Computed values

[PBE+D3] MgGeN2 [P3m1], (11-20) surface, 9.6 Å film (remark: doubtful: it includes the strain energy of another functional's geometry): surface energy = 1.38 J/m²
[PBE+D3(BJ)] orthorhombic ZnSiN2 [Pna21], (100) surface, 10.6 Å film (remark: doubtful: it includes the strain energy of another functional's geometry): surface energy = 2.48 J/m²
[DFT (PBE)] (001)-oriented cubic ReSTe surface [F-43m, No. 216], 5.0 Å film (remark: doubtful: it includes the strain energy of another functional's geometry): surface energy = 0.56 J/m²
[DFT (PBE)] (110)-oriented orthorhombic ordered Hf0.5Ti0.5Si2 surface [F222, No. 22], 8.4 Å film (remark: doubtful: it includes the strain energy of another functional's geometry): surface energy = 2.11 J/m²
[DFT (PBE)] (010)-oriented orthorhombic WMo2 surface [Fmmm, No. 69], 8.9 Å film (remark: doubtful: it includes the strain energy of another functional's geometry): surface energy = 2.93 J/m²
[DFT-LDA] Al2O3 [R-3], (11-20) surface, 4.8 Å film (remark: doubtful: it includes the strain energy of another functional's geometry): surface energy = 2.04 J/m²; vs experimental value: Al2O3 (phase not stated): mean surface energy = 0.905 J/m² (polycrystal)
[DFT (PBE)] (100)-oriented PbFCl-type SrFBr surface, 10.4 Å film: surface energy = 0.45 J/m²
[DFT-LDA] (10-10)-oriented 2H-GaAs surface, 6.9 Å film (remark: doubtful: it includes the strain energy of another functional's geometry): surface energy = 0.67 J/m²; vs experimental value: GaAs (zinc-blende, F-43m): surface energy = 0.86 J/m² ((110) face)
[DFT (PBE)] MgZnF4 [P-421m], (100) surface, 7.1 Å film: surface energy = 0.51 J/m²
[DFT (r2SCAN)] NaLuS2 [R-3m], (11-20) surface, 7.6 Å film (remark: doubtful: it includes the strain energy of another functional's geometry): surface energy = 0.95 J/m²
[AM05] ScZn2Te3H [P-6m2], (11-20) surface, 3.9 Å film (remark: doubtful: it includes the strain energy of another functional's geometry): surface energy = 0.17 J/m²
[DFT (PBEsol)] (010)-oriented orthorhombic GeSc2Se2Te2 surface [Imm2, No. 44], 8.5 Å film: surface energy = 0.36 J/m²
[DFT (PBEsol)] (110)-oriented tetragonal BaMnAu2 surface [P4/mmm, No. 123], 7.3 Å film: surface energy = 0.48 J/m²
[DFT (PBEsol)] Cd3SeTe2 [Imm2], (100) surface, 4.5 Å film: surface energy = 0.25 J/m²
[DFT-LDA] FeCoNi [C2/m], (100) surface, 17.8 Å film: surface energy = 2.48 J/m²
[DFT (PBE)] Al [Fm-3m], (110) surface, 11.4 Å film (remark: doubtful: it includes the strain energy of another functional's geometry): surface energy = 0.98 J/m²; vs experimental value: Al (Fm-3m): mean surface energy = 1.08 J/m² (polycrystal)
[DFT (PBE)] (11-20)-oriented rhombohedral InGa2AlSb4 surface [R3m, No. 160], 11.0 Å film (remark: doubtful: it includes the strain energy of another functional's geometry): surface energy = 0.41 J/m²
[MACE-MPA-0 (machine-learned potential)] (001)-oriented monoclinic PdSb2 surface [C2/c, No. 15], 12.0 Å film: surface energy = 0.56 J/m²
[MACE-MPA-0 (machine-learned potential)] (11-20)-oriented trigonal NiTeSe surface [P3m1, No. 156], 3.7 Å film: surface energy = 0.38 J/m²
[DFT-LDA] (010)-oriented monoclinic Ga4P2AsSb surface [Cm, No. 8], 4.0 Å film (remark: doubtful: it includes the strain energy of another functional's geometry): surface energy = 0.64 J/m²
[vdW-DF-cx] PdNi [Pmmn], (100) surface, 5.4 Å film (remark: doubtful: it includes the strain energy of another functional's geometry): surface energy = 2.47 J/m²
[DFT (PBEsol)] (110)-oriented rock salt TiN surface, 7.5 Å film (remark: doubtful: it includes the strain energy of another functional's geometry): surface energy = 3.14 J/m²
[PET-MAD-S 1.6 (machine-learned potential)] (001)-oriented orthorhombic Ti3Sn surface [Cmcm, No. 63], 4.7 Å film: surface energy = 1.66 J/m²
[MACE-MPA-0 (machine-learned potential)] (10-10)-oriented wurtzite CdSe surface [P6_3mc, No. 186], 3.7 Å film: surface energy = 0.19 J/m²